Task: estimate the optB88-vdW result for TiHfCN in P4/mmm.
Answer: lowest optical phonon at the zone centre (negative if imaginary) 217.1 cm⁻¹

Task: estimate the PBEsol result for Rh2Mg2Sn in P-3m1.
Answer: lowest optical phonon at the zone centre (negative if imaginary) 109.0 cm⁻¹

Q: What does HSE06 give for BaLa5S8 in I-4?
A: The lowest optical phonon at the zone centre (negative if imaginary) is 32.74 cm⁻¹.

Task: estimate the PET-OMAD-S (machine-learned potential) result for Au2ZnGeS4 in Pmn2_1.
Answer: lowest optical phonon at the zone centre (negative if imaginary) 20.26 cm⁻¹

Task: estimate the MACE-MPA-0 (machine-learned potential) result for Cs3TaSe4 in I-42m.
Answer: lowest optical phonon at the zone centre (negative if imaginary) -27.34 cm⁻¹

Q: What does PET-OMat-S (machine-learned potential) give for In2TiF6 in C2/m?
A: The lowest optical phonon at the zone centre (negative if imaginary) is 34.52 cm⁻¹.

Q: What does r2SCAN give for PbSiO4 in F-43m (constrained to the SnSiO4 lattice)?
A: The lowest optical phonon at the zone centre (negative if imaginary) is -223.0 cm⁻¹.

Task: estimate the MACE-MPA-0 (machine-learned potential) result for ScCd2TaO6 in P4/mmm.
Answer: lowest optical phonon at the zone centre (negative if imaginary) -151.9 cm⁻¹

Q: What does SevenNet-0 (machine-learned potential) give for HgZnSeTe in P3m1?
A: The lowest optical phonon at the zone centre (negative if imaginary) is 19.91 cm⁻¹.

Q: What does MACE-MPA-0 (machine-learned potential) give for MgY5Mn3Ni3 in Imm2?
A: The lowest optical phonon at the zone centre (negative if imaginary) is 37.73 cm⁻¹.

Q: What does HSE06 give for Y3Tl in Pm-3m ((111) in-plane biaxial strain of +1.5%)?
A: The lowest optical phonon at the zone centre (negative if imaginary) is 73.46 cm⁻¹.

Q: What does MACE-MPA-0 (machine-learned potential) give for Li2InAsI6 in R-3?
A: The lowest optical phonon at the zone centre (negative if imaginary) is 31.85 cm⁻¹.

Q: What does PET-OMAD-S (machine-learned potential) give for Pd6PbSb in P4/mmm?
A: The lowest optical phonon at the zone centre (negative if imaginary) is 56.92 cm⁻¹.

Task: estimate the MACE-MPA-0 (machine-learned potential) result for HgCd2S2Se in I4mm.
Answer: lowest optical phonon at the zone centre (negative if imaginary) 32.39 cm⁻¹

Q: What does PET-OMat-S (machine-learned potential) give for Ce3FeIn in Pm-3m?
A: The lowest optical phonon at the zone centre (negative if imaginary) is 50.87 cm⁻¹.

Task: estimate the LDA result for CdHfF6 in P4/mmm.
Answer: lowest optical phonon at the zone centre (negative if imaginary) -118.8 cm⁻¹